1. La3ZnCdSn2 (Imm2): rev-vdW-DF2 density of states within about 0.4 eV of the Fermi level 0.891 states/eV per atom
2. Ta2Mo2Se5Te3 (P3m1, #156): mTASK density of states within about 0.4 eV of the Fermi level 0.102 states/eV per atom, spin polarisation near the Fermi level -39.41 %, largest spin moment on one atom 0.692 μB
3. Hf2ZrPbSe8 (P3m1, #156): LDA density of states within about 0.4 eV of the Fermi level 0.191 states/eV per atom
4. ScPdAg (Fmm2, #42): HSEsol density of states within about 0.4 eV of the Fermi level 0.447 states/eV per atom
5. NiPt2Au9 (C2/m, #12), -1.5% equibiaxial strain in (001): r²SCAN density of states within about 0.4 eV of the Fermi level 0.487 states/eV per atom, energy relative to the unstrained cell 4.469 meV/atom, mean in-plane stress, positive in tension -3.283 GPa
6. Mo2InGaO8 (Imm2, #44): rVV10 density of states within about 0.4 eV of the Fermi level 0.341 states/eV per atom, spin polarisation near the Fermi level 46.69 %, largest spin moment on one atom 1.163 μB
7. Ca4MnFeN4 (Cm, #8): SOGGA (remark: not the ground state) density of states within about 0.4 eV of the Fermi level 0.464 states/eV per atom, spin polarisation near the Fermi level 19.11 %, largest spin moment on one atom 1.719 μB, energy of mixing from Ca2FeN2 and Ca2MnN2 in the C2/m structure -1.580 meV/atom
8. Ti2AgAl8 (P4/mmm, #123): SCAN density of states within about 0.4 eV of the Fermi level 0.393 states/eV per atom